rev-vdW-DF2 predicts that the H2O adsorbate on Ru(10-15) has a d_min(O–Ru), adsorbate O to surface Ru of 2.24 angstrom and a maximum O-H bond length within the adsorbate of 0.99 angstrom.